monoclinic AgSCN was studied in r2SCAN, where its mean Bader basin volume (Ag) equals 20.5 Å³, its mean Bader basin volume (C) equals 10.1 Å³, its mean Bader basin volume (N) equals 17.9 Å³ and its mean Bader basin volume (S) equals 22.9 Å³.

hexagonal PaCoAl [P6̄2m, hexagonal] was studied in r2SCAN, where its mean Bader basin volume (Pa) equals 21.0 Å³, its mean Bader basin volume (Co) equals 19.8 Å³ and its mean Bader basin volume (Al) equals 10.4 Å³.